DFT results

According to DFT-PBE, Ti₂ZrNbGe₂Si₆ (C222) (remark: doubtful: it includes the strain energy of another functional's geometry) has an energy of mixing from TiNbGeSi3 and TiZrGeSi3 in the C222 structure of -2.799 meV/atom.